Simulation summary

When V_Si near the interface of HfO$_2$-capped SiO$_2$ on Si(001) (interface 1: upper (001) face of Si next to SiO$_2$, distance into Si: 1.7 Å, site coordination: 4 Si) is calculated with r2SCAN meta-GGA (remark: one site in one model; a nearby site is lower; a lower state of another sort isn't counted; the defect moves or rebonds away from this site; includes a wider rearrangement of the stack; the same calculation in HSE06 missed its lab check), the effective correlation energy U (charge 0) is 0.34 eV. We ran HISS on an H interstitial near the HfO$_2$/GaAs(110) interface (0.2 Å into the GaAs from interface 2, the lower (110) face of GaAs against HfO2, bonded to 1 O at charge +1, bonded to 2 Hf at charge -1) (remark: one site in one model; its depth differs with its charge; the same calculation in HSE06 missed its lab check) and found that its effective correlation energy U (charge 0) is -1.86 eV. We ran HSE06 hybrid DFT on an O vacancy near the interface of SiO2 on Si3N4 (model 2) (z = 2.2 Å into a-SiO$_2$ (z = 0 at interface 1), bonding neighbors: 2 Si) (remark: one site in one model; this method missed its lab check) and found that its effective correlation energy U (charge +1) is -0.48 eV and its effective correlation energy U (charge 0) is 4.21 eV. When a near-interface O vacancy in SiO$_2$/4H-SiC(1$\bar{1}$00) (z = 1.3 Å into a-SiO$_2$ (z = 0 at interface 1), bonding neighbors: 2 Si) is calculated with r2SCAN meta-GGA (remark: one site in one model; its rebonding leaves an atom further out short of a bond; not converged with the cell's size; the same calculation in HSE06 missed its lab check), the effective correlation energy U (charge +1) is -1.65 eV. When V_Ga near the Al$_2$SiO$_5$/(0001)-oriented GaN interface (0.8 Å inside GaN from its Ga-polar (0001) interface with Al$_2$SiO$_5$ (interface 1), bonded to 3 N and 1 O) is calculated with r2SCAN meta-GGA (remark: one site in one model; the defect moves or rebonds away from this site; includes a wider rearrangement of the stack; not converged with the cell's size; the same calculation in HSE06 missed its lab check), the effective correlation energy U (charge +3) is 1.38 eV and the effective correlation energy U (charge +2) is -0.15 eV. When near-interface N vacancy in SiO$_2$/GaN(1$\bar{1}$00) (1.7 Å inside the GaN layer from interface no. 1, 4-fold Ga coordination) is calculated with TASK (remark: one site in one model; the defect moves or rebonds away from this site; includes a wider rearrangement of the stack; the same calculation in HSE06 missed its lab check), the effective correlation energy U (charge 0) is -0.90 eV. We ran HISS on interstitial O near the interface of amorphous HfO2 on amorphous In3GaZn2O8 (1.0 Å into the amorphous HfO2 from interface 1, bonded to 2 Hf + 1 O + 1 Zn at charge +2, bonded to 1 Hf + 1 In + 1 Zn at charge -2) (remark: one site in one model; the same calculation in HSE06 missed its lab check) and found that its effective correlation energy U (charge 0) is 1.00 eV and its effective correlation energy U (charge -1) is -0.91 eV. When an Al vacancy near the interface of Si3N4 on the polar faces of Al0.25Ga0.75N (1.4 Å into the Al0.25Ga0.75N from interface 2, the N face, (000-1), of Al0.25Ga0.75N against Si3N4, at a site bonded to 4 N) is calculated with HISS (remark: one site in one model; includes a wider rearrangement of the stack; a broken-symmetry spin state; the same calculation in HSE06 missed its lab check), the effective correlation energy U (charge +1) is 1.08 eV and the effective correlation energy U (charge 0) is -0.16 eV. When In_Hf point defect close to the interface of amorphous HfO$_2$ on amorphous In$_2$O$_3$ (z = 0.4 Å into a-HfO$_2$ (z = 0 at interface 1), bonding neighbors: 6 O) is calculated with TASK (remark: one site in one model; involves a charge at which the stack's own anions bond to each other; not converged with the cell's size; the same calculation in HSE06 missed its lab check), the effective correlation energy U (charge 0) is -0.20 eV. We ran HSE06 (relaxed in HSE06) on interstitial O in non-crystalline In-Zn oxide of metal ratio In:Zn = 1:1 (at a site where it rests at charge 0 as a peroxide ion, with O bonded to Zn at 1.99 Å, Zn at 2.16 Å, In at 2.21 Å, and O bonded to Zn at 2.12 Å, Zn at 2.19 Å, In at 2.30 Å) (remark: a learned potential made the glass; not checked against measurements, and a related check on crystals missed; one site in one model; includes a lasting rearrangement of the glass) and found that its effective correlation energy U is -0.66 eV.